First-principles data

compound & case & theory & remark & result \\
\hline
near-interface Si dangling bond with three O neighbours in SiO$_{2}$/Si(001) (model 2) & 2.6 Å into the amorphous SiO2 from interface 1, total charge 0, reaction: Si• + H2 → Si-H + H & r2SCAN+rVV10 & one path at one site in one model; the products have a lower arrangement; the same calculation in HSE06 missed its lab check & E$_{FS}$ − E(DB⁰) − E(H$_{2}$, gas) 0.34 eV \\
near-interface N dangling bond with mixed back bonds (two Si, one Ga) for Si$_{3}$N$_{4}$ on polar-oriented GaN & 1.5 Å into the amorphous Si3N4 from interface 1, the Ga face, (0001), of GaN against Si3N4, total charge 0, reaction: N• + H2 → N-H + H & DFT-HSE06 & one path at one site in one model; the bonds that change differ from those named; the released atom ends up bonded, not free; not checked against measurements & E$_{FS}$ − E(DB⁰) − E(H$_{2}$, gas) -0.90 eV; energy of the separated products relative to the separated reactants -0.43 eV \\
dangling bond on an N atom bonded to two Si, near the Si$_{3}$N$_{4}$–Si(001) interface & 3.3 Å into the amorphous Si3N4 from interface 1, total charge 0, reaction: N• + H2 → N-H + H & DFT-HSE06 & one path at one site in one model; the bonds that change differ from those named; an end point may not be fully relaxed; the path dips below its end; not checked against measurements & E$_{FS}$ − E(DB⁰) − E(H$_{2}$, gas) 0.11 eV \\
a C dangling bond (backed by three Si) near the interface of Al2O3 on 4H-SiC(0001) & 0.9 Å into the 4H-SiC from interface 2, the C face, (000-1), of 4H-SiC against Al2O3, total charge 0, reaction: C• + H2 → C-H + H & r2SCAN+rVV10 & one path at one site in one model; the released atom ends up bonded, not free; the products have a lower arrangement; the same calculation in HSE06 missed its lab check & E$_{FS}$ − E(DB⁰) − E(H$_{2}$, gas) 0.50 eV \\
a Si dangling bond (backed by three C) near the interface of SiO2 on 4H-SiC(1-100) & 0.2 Å into the 4H-SiC from interface 1, total charge 0, reaction: Si• + H2 → Si-H + H & DFT-HSE06 & one path at one site in one model; the end was held apart, and is no minimum; this method missed its lab check & E$_{FS}$ − E(DB⁰) − E(H$_{2}$, gas) 0.99 eV \\
Si(110) with a SiO$_{2}$ interlayer beneath HfO$_{2}$ & Si dangling bond (backed by three Si, a centre of the Pb family) near the interface, 0.7 Å into the Si from interface 1, the upper (110) face of Si against SiO2, total charge 0, reaction: Si• + H2 → Si-H + H & RPBE & one path at one site in one model; the end was held apart, and is no minimum; the same calculation in HSE06 missed its lab check & E$_{FS}$ − E(DB⁰) − E(H$_{2}$, gas) 1.59 eV \\
a Si dangling bond (backed by three O) near the interface of SiO2 on Si0.75Ge0.25(001) strained to Si & 3.6 Å into the amorphous SiO2 from interface 2, total charge 0, reaction: Si• + H2 → Si-H + H & LC-ωPBE & one path at one site in one model; the products have a lower arrangement; the same calculation in HSE06 missed its lab check & E$_{FS}$ − E(DB⁰) − E(H$_{2}$, gas) 0.29 eV \\
threefold-coordinated Si atom with one dangling bond and three Si neighbours, near the interface between Si$_{2}$N$_{2}$O and Si(001) & 1.0 Å into the Si from interface 2, total charge 0, reaction: Si• + H2 → Si-H + H & HISS & one path at one site in one model; the released atom ends up bonded, not free; an end point may not be fully relaxed; the path dips below its end; the same calculation in HSE06 missed its lab check & E$_{FS}$ − E(DB⁰) − E(H$_{2}$, gas) 0.56 eV \\